| compound | symmetry | system | theory | result |
|---|---|---|---|---|
| CsCoS₂ | R3m, rhombohedral | fixed CsIrS₂ cell | DFT (PBEsol) | orientationally averaged effective hole mass (harmonic average) 2.157 m0; Voigt–Reuss–Hill shear modulus 32.01 GPa; isotropic Young's modulus in the Voigt–Reuss–Hill (VRH) scheme 77.46 GPa; elastic tensor component C11 92.09 GPa; elastic tensor component C12 21.65 GPa |
| LiLuNiGe | F4̄3m, cubic | - | DFT-LDA | orientationally averaged effective hole mass (harmonic average) 0.309 m0 |